Computed values

Within r2SCAN+rVV10//rev-vdW-DF2, CCCCC* → CCCC* + C* on Mo(110) (remark: not checked against measurements) is found to have a reaction energy (each species adsorbed separately) of -0.77 eV. Within rev-vdW-DF2, the reaction cyclo[C(CH3)(NCH3)N(CH3)Si]* → SiN(C(CH3)(NCH3))(CH3)* on Ru(10-11) (remark: not checked against measurements; a pose with a barely broken bond is lower) is found to have a reaction energy (each species adsorbed separately) of -0.42 eV. Within r2SCAN+rVV10//rev-vdW-DF2, surface decomposition of HCO* to CH* + O* on the Si termination of TiSi<sub>2</sub>(111) in the C54 phase (remark: not checked against measurements) is found to have a reaction energy (each species adsorbed separately) of -1.41 eV. Within rev-vdW-DF2, IrI<sub>2</sub>* ⟶ IrI* + I* at the Si-terminated (011) facet of IrSi (lattice constants b < a < c) (remark: this method puts whole depositions too far uphill) is found to have a reaction energy (each species adsorbed separately) of 0.12 eV.